[transition-state theory on rev-vdW-DF2//r²SCAN+rVV10] amorphous Al2O3 with 7.2 OH/nm², reaction O-H* + Ru(cymene)(chd) → O-Ru(chd)(cymene·H)* (Ru(cymene)(chd) = (1,3-cyclohexadiene)(p-cymene)ruthenium), 1.11 nm² slab cell, gas phase at 10 Pa (remark: this method missed its lab check on sticking probabilities; a lower path may exist; an approximate top, which may be no true saddle; crowded by its periodic images; includes a surface proton's move; one patch of a glass that a learned potential made; the slab has a lower form): log10 of the rate constant of the reaction from the adsorbed state in s⁻¹ (250 °C) = -6.7
[PBE0-D3(BJ)//ωB97X-D3(BJ)] gaseous TaO2F, name: fluorodioxotantalum (remark: not checked against measurements): vertical ionization energy = 10.70 eV, adiabatic ionization energy = 10.41 eV, vertical electron affinity = 2.61 eV, adiabatic electron affinity = 2.68 eV, anion vertical detachment energy = 2.92 eV
[r2SCAN] Ru (Fm-3m), Si on Ru's site at the coherent twin boundary on (111) (remark: this method missed its lab check; the reference site may not be converged): change in the fault energy per 1% of sites (estimated for a dilute random solution) = 8.8 mJ/m²
[ωB97M(2)//PBE0-D3(BJ)] gas-phase reaction TaHCl4 → TaCl3 + HCl (remark: not checked against measurements; the program warned about an electronic state): activation enthalpy at 298 K (one step) = 241.6 kJ/mol
[r2SCAN] amorphous In-Ga-Zn oxide (In:Ga:Zn = 1:4:1), In atom (with a share of the trapped electrons; neighbours O at 2.18, 2.19, 2.23 and 2.34 Å; nearest metal Ga at 2.60 Å; 2.74 Å from the defect) at interstitial H (charge -1; as a hydroxyl; nearest metals Ga at 2.4 Å, Ga at 2.4 Å, Ga at 2.5 Å, In at 2.7 Å and In at 2.9 Å) (remark: such values missed their lab check, which had only other elements; a learned potential made the glass; metals trap two of the electrons, and in HSE06 such forms are almost never as stable as charge +1; includes a lasting rearrangement of the glass): quadrupole coupling C_Q of ¹¹⁵In = -301 MHz, field-gradient asymmetry η = 0.50
[optB88-vdW//rev-vdW-DF2] the reaction OOH* → O2* + H* on W(110) (remark: not checked against measurements): reaction energy (each species adsorbed separately) = 0.25 eV
[PBE0-D3(BJ)//ωB97X-D3(BJ)] gas-phase dissociative ionization e⁻ + GeH2(iPr) → GeH2⁺ (as loosely held pieces) + iPr + 2 e⁻ (remark: not checked against measurements): thermochemical threshold energy at 0 K = 10.69 eV
[rev-vdW-DF2] a stack of MoSe2, WSe2 and WSe2 (bottom to top) in AbA BcB AbA stacking, sites lettered from the bottom, anions in capitals, strained to a common lattice (remark: not checked against measurements): valence band maximum relative to the vacuum above = -5.112 eV, conduction band minimum relative to the vacuum above = -4.047 eV
[RPBE//r²SCAN+rVV10] AlN(0001) with 3 NH2 + 1 NH3 per four top-layer Al atoms, one on each, etch step *Al + *NH2 + HI(g) → *Al-I + NH3(g) (HI turning NH2 into NH3), in-plane cell area of 1.00 nm² (remark: not checked against measurements; a better way to the gas may need less; other bonds change too; the polar slab has an unscreened field): desorption energy of the gaseous product = 0.90 eV
[PBEsol in Quantum ESPRESSO on r²SCAN+rVV10 geometries] short-circuited Pt(111)/wurtzite ZnO(0001)/Pt(111) capacitor, 8 cation layers thick, fcc Pt strained to match the film, abrupt interfaces, single domain (remark: not checked against measurements; carriers spilled into the film in r2SCAN+rVV10, so barriers and fields reflect a pinned band edge, not the interface): out-of-plane electric field in the film (negative if it opposes the polarization) = 3.2 MV/cm
[LAK on r²SCAN geometries] InP:Se (F-43m, [Se] = 1.2×10²¹ cm⁻³, 6.25% of the P sublattice), non-SOC calculation, ordered array of charge-neutral dopants, undoped r2SCAN+rVV10 cell parameters (remark: not checked against measurements; the sampled k-points may miss some valleys): Fermi level above the conduction band edge = 0.905 eV
[LAK on r²SCAN geometries] amorphous Ga-Zn-O with Ga:Zn = 2:1, O atom (neighbours Ga at 1.80 Å (which has 4 O), Ga at 1.94 Å (5 O), Ga at 1.97 Å (3 O); 2.9 Å from the defect) at an O vacancy holding one H (charge 0; as H on metal; the missing O was bonded to 2 Ga and 2 Zn; nearest metals Ga at 1.9 Å, Zn at 2.1 Å, Ga at 2.1 Å, Zn at 3.2 Å and Ga at 3.2 Å) (remark: a learned potential made the glass; this form is never the stable one in HSE06): net s spin on the atom (in its PAW sphere) = 0.004 electrons, net p spin on the atom (in its PAW sphere) = 0.048 electrons
[HSE06 (relaxed in HSE06) + transition-state theory with r²SCAN prefactors] oxygen vacancy in amorphous In–Ga–Zn–O (In:Ga:Zn = 3:2:1), 174-atom supercell, sample 6 (remark: a learned potential made the glass; not checked against measurements): log10 of the defect's diffusivity in cm²/s (charge +2, at 100 °C) = -19.2, log10 of the defect's diffusivity in cm²/s (charge +2, at 200 °C) = -15.0, log10 of the defect's diffusivity in cm²/s (charge +2, at 300 °C) = -12.2, log10 of the defect's diffusivity in cm²/s (charge +2, at 400 °C) = -10.3
[LAK ΔSCF on r²SCAN geometries] TiN(001)/monoclinic HfO2(010)/TiN(001) capacitor, N atom (bonded to 5 Ti at 2.06 to 2.15 Å and 1 Y at 2.87 Å; bonded to the added Y; in the electrode's outer plane) at Y on Hf's site (2.8 Å into the monoclinic HfO2(010) from the electrode's outer plane) in a stack (remark: atoms' shifts narrowly missed their lab check; one small model of the interface; the stack has a lower, rebuilt form): core-level N 1s binding energy (from the Fermi level, calibrated to one measured line) = 396.72 eV, core-level N 1s binding-energy shift (relative to the mean line inside the electrode without the defect) = -0.25 eV
[PBEsol on rescaled r²SCAN geometries] RhAl (Pm-3m), free-standing 1.05 nm thick (110) film, 5 atomic layers, 300 K, current along [001] (remark: not checked against measurements): ballistic conductance per width = 9.14 G₀/nm, ballistic conductance per cross-sectional area = 0.674 ×10¹⁵ S/m², ratio to the bulk's ballistic conductance per area = 1.40, ratio to the bulk's conductivity (at the same constant relaxation time) = 1.21
[B2GP-PLYP-D3(BJ)//ωB97X-D3(BJ)] the gas-phase dissociative ionization e⁻ + MoBr(CO)3 → MoBr(CO)2⁺ + CO + 2 e⁻ (remark: not checked against measurements; a ground state's spin is unsure): thermochemical threshold energy at 0 K = 9.91 eV